Simulation summary

Compound	Symmetry	Case	Theory	Reflectance R at λ = 589 nm [%]	Index of refraction n for 589 nm light	Extinction coefficient k at 589 nm	Index of refraction n for 193 nm light	Extinction coefficient k at 193 nm
AgCaSb	Pnma	+1.5% biaxial strain in the (001) plane	optB88-vdW	49.12	4.689	2.120	1.229	1.781